Computed values

Q: What does r2SCAN give for Ca6Sc2Cu5Au3 (I4mm)?
A: The crystal density is 5.999 g cm⁻³, the average nearest-neighbor distance is 2.968 Å, the a-axis lattice constant is 4.925 Å, the length of lattice vector c is 28.28 Å, the average distance from Au to its 8 nearest neighbors is 3.002 Å and the average distance from Cu to its 8 nearest neighbors is 3.022 Å.

Q: What does rVV10 give for an ultrathin sheet of rhombohedral Sr<sub>2</sub>TeBr<sub>2</sub> (R-3m) (thickness of 3 layers)?
A: The cleavage energy E<sub>cl</sub> is 0.22 J m⁻².

Task: estimate the MACE-MPA-0 (machine-learned potential) result for the (110) surface plane of tetragonal AuNiPd<sub>2</sub> (P4/mmm) (5.9 Å slab).
Answer: surface energy per unit area 1.46 J m⁻²

Q: What does PBEsol give for a neutral Si-on-Rh antisite (SiRh) in tetragonal Rh<sub>2</sub>TiSi (I4/mmm) (supercell size: 32 atoms)?
A: The D(E) averaged from about 0.4 eV below to about 0.4 eV above E<sub>F</sub> is 0.527 states/eV per atom.

Task: estimate the GAM result for the (100) surface plane of orthorhombic Mo<sub>6</sub>Ti (Fmmm) (7.8 Å slab).
Answer: work function 3.79 eV

Q: What does PBEsol give for the (110) surface of TaIrGe (F-43m) (10.5 Å film)?
A: The surface energy per unit area is 2.63 J m⁻².

Task: estimate the EAM (force field) result for the (110) surface plane of cubic PdPtZrMg (F-43m) (9.2 Å slab).
Answer: surface energy per unit area 1.44 J m⁻²

Q: What does r²SCAN+SOC give for the (10-10) surface of Ba2PdSn6 (P-3m1) (17.8 Å film)?
A: The work function is 2.96 eV.

Q: What does r2SCAN give for the (10-10) surface of ScAgSn (P63mc) (11.8 Å film)?
A: The D(E) averaged from about 0.2 eV below to about 0.2 eV above E<sub>F</sub> is 0.441 states/eV per atom.

Task: estimate the r2SCAN result for Ni-site Sb (SbNi) in monoclinic HNiOCl (Cm) (substituted fraction x = 1/9).
Answer: net spin magnetisation per cell 15 μ_B and largest local magnetic moment (spin contribution) 1.611 μ_B

Task: estimate the r2SCAN result for tetragonal Er<sub>2</sub>Mg (I4/mmm).
Answer: D(E) averaged from about 0.2 eV below to about 0.2 eV above E<sub>F</sub> 2.663 states/eV per atom, mean carrier speed at the Fermi energy 1.019 10⁵ m/s, spin polarisation near the Fermi level -64.13 % and largest local magnetic moment (spin contribution) 2.983 μ_B

Q: What does PBEsol give for orthorhombic ordered Sr<sub>0.25</sub>Ca<sub>0.75</sub>Se (Imma)?
A: The V/N is 26.6 A^3/atom.